According to transition-state theory on HSE06-D3(BJ)//r2SCAN+rVV10, the reaction O-H* + Hf(OtBu)4 → O-Hf(OtBu)3* + tBuOH (Hf(OtBu)4 = tetrakis(tert-butoxo)hafnium) at a full inhibitor layer of bis(dimethylamino)dimethylsilane (bound by SiMe2(NMe2)2 + H* → SiC4H12N* + C2H7N; 1.7 per nm²) on amorphous HfO2 surface with an OH density of 6.7 nm⁻² (10 Pa gas pressure, 1.19 nm² cell) (remark: not checked against measurements; a higher saddle may lie on the way; a surface atom is drawn up, over an unknown barrier; an unconfirmed saddle; crowded by its periodic images; one patch of a glass that a learned potential made; with estimated vibrations) has a log10 of the net turnover frequency in s⁻¹ at 150 °C, neglecting competing reactions of -10.8, a log10 of the net turnover frequency in s⁻¹ at 250 °C, neglecting competing reactions of -9.6 and a log10 of the net turnover frequency in s⁻¹ at 350 °C, neglecting competing reactions of -9.2.

According to PBEsol, the band of the antisymmetric Si-H stretch of SiH3 bonded to Ge (4 modes per cell) at the reacting site after the step Si2H6(g) → SiH3* + SiH3* (at the two atoms of one dimer (bare Ge and bare Ge)) on (001) face of silicon (2×1 structure, rest of the surface covered with H) (computational cell 2.4 nm² in area) (remark: the product may have lower forms) has a harmonic band position averaged over modes with intensities as weights of 2150 cm⁻¹.

At the r2SCAN with half a core hole level, an O atom (neighbours Ga at 1.80 Å (which has 4 O), Ga at 1.83 Å (4 O), Ga at 2.34 Å (5 O); 2.99 Å from the defect) at an O vacancy (charge +2; the missing O was bonded to 1 Ga and 2 Zn; nearest metals Zn at 2.4 Å, Zn at 2.6 Å, Ga at 2.8 Å, Ga at 3.4 Å and Ga at 3.4 Å) in amorphous oxide with a metal composition of In:Ga:Zn = 1:3:2 (1 eV line broadening, absolute energy scale set by the measured peak of ZnO) (remark: not checked against measurements; a learned potential made the glass) shows an O K-edge XAS peak cross-section (1st of 4 peaks) of 0.85 Mb, an O K-edge XANES peak height (absolute cross section, 2nd of 4 peaks) of 0.96 Mb, an absolute height of the 3rd of 4 oxygen K-edge absorption peaks of 0.96 Mb and a σ_peak (O K-edge, peak 4 of 4) of 0.49 Mb.

According to r2SCAN, oxygen vacancy with incorporated hydrogen near the interface between amorphous SiO2 and the amorphous InGaZnO4 beneath it (d_int = 0.3 Å (in a-SiO2, from interface #1)) (remark: one site in one model; a nearby site is lower; a lower state of another sort isn't counted; the passivant doesn't stay bonded at the defect; its depth differs with its charge; not checked against measurements) has a passivation reaction energy referenced to H2 molecules, with the Fermi level at mid-gap of amorphous InGaZnO4 (negative = exothermic) of -1.13 eV.